Calculated properties

Crystal	Space group	observed	Functional	Rigidity modulus [GPa]	Tensile modulus [GPa]
Hf4CuGe4	C2/m	-	r²SCAN	78	199
Mn6Fe7	R-3m	-	r²SCAN	83	201
NaInO2	R-3m	-	r²SCAN	64	159
TaNb2Be2	P4/mbm	-	r²SCAN	95	242
NbV3O8	Cm	-	r2SCAN+U	56	151
Rb3InSb2	Ibam	-	r2SCAN+rVV10	7	18
thorium silicate	P21/c	-	r²SCAN	72	187
Ti4WC5	R-3m	-	r2SCAN+rVV10	217	521
ScMoB4	P6/mmm	-	r²SCAN	220	511
SrTiTeO6	P-31c	-	r²SCAN	47	123
W7MoSe16	P-6m2	-	r2SCAN+rVV10	38	91
V5Mo4Al	C2/m	-	r2SCAN+rVV10	68	184
C15 ScIr2	Fd-3m	-	r²SCAN	107	279
MnCo5Al6	P4/mmm	-	r²SCAN	113	273
Ce2BiN	P4/nmm	-	r2SCAN+rVV10	31	80
rhombohedral PZO	R3m	-	r²SCAN	57	150
Zn2Si2AsP3	C2	-	r2SCAN+rVV10	57	141
Bi7HfSb24S48	Cm	-	r2SCAN+rVV10	18	45
CaAuCd	Pnma	-	r²SCAN	23	60
LiFeCl4	P21/c	-	r2SCAN+U+rVV10	9	22
Zr3NiGe2	Pnma	-	r²SCAN	74	187
K2(BF4)F2	Cm	-	r2SCAN+rVV10	11	29
δ-WN	P-6m2	WN (phase not stated): Young's modulus 390 GPa (single crystal)	r²SCAN	175	459
Sc3AsTe2	C2/m	-	GGA-PBEsol	44	111